Q: What does HSE06 give for As replacing Se in MgZnSe₂ (space group P4̄m2) (alloy with ordered site occupancies) (remark: a further charge may be stable; not checked against measurements)?
A: The lowest stable charge is -1 e.